DFT results

## tetragonal Hf₄GaP (P4/mcc)
r²SCAN results
average Bader volume of Hf: 17.9 Å^3
average Bader volume of Ga: 20.2 Å^3
average Bader volume of P: 19.5 Å^3